DFT results

ScYAlN$_3$ (#156) was studied in LDA, where its calculated direct gap E$_g$,dir equals 1.430 eV.